Calculated properties

formula  symmetry  system  functional  remark  result
TiAl4O8  C2/m, monoclinic  V_O, crystallographic site 4i, (x, y, z) = (0.36, 0, 0.54)  r2SCAN with HSE06 band edges  further charges may be stable  N_unpaired (q = +2) 0.00; N_unpaired (q = +1) 1
aluminum selenide (Al2Se3)  Cc, monoclinic  Be_Al, site 4a: 0 0.08 0  r2SCAN+rVV10 with HSE06 band edges  further charges may be stable  N_unpaired (q = 0) 1; N_unpaired (q = -1) 0.00
Cu2Al2Se3S  C2  S vacancy  r2SCAN with HSE06 band edges  -  N_unpaired (q = +2) 0.00; N_unpaired (q = 0) 0.00; N_unpaired (q = -1) 1; N_unpaired (q = -2) 0.00
B-type yttrium oxide  -  Ca_Y, crystallographic site 4i, (x, y, z) = (0.19, 0, 0.14)  r2SCAN with HSE06 band edges  -  N_unpaired (q = +1) 0.00; N_unpaired (q = 0) 1; N_unpaired (q = -1) 0.00
3C-SiC  F-43m  Cu on Si's site  r2SCAN with HSE06 band edges  -  N_unpaired (q = +1) 0.00; N_unpaired (q = 0) 3; N_unpaired (q = -1) 2; N_unpaired (q = -2) 1
AuYS2  R-3m, rhombohedral  Au_i  r2SCAN+rVV10 with HSE06 band edges  -  N_unpaired (q = +1) 0.00; N_unpaired (q = 0) 1; N_unpaired (q = -1) 0.00
indium vanadate-III  -  interstitial vanadium  r2SCAN with HSE06 band edges  -  N_unpaired (q = +5) 0.00; N_unpaired (q = +4) 1; N_unpaired (q = +2) 1; N_unpaired (q = +1) 4
ferroelectric orthorhombic hafnium oxide  -  Y_Hf  r2SCAN with HSE06 band edges  -  N_unpaired (q = +1) 0.00; N_unpaired (q = 0) 1; N_unpaired (q = -1) 0.00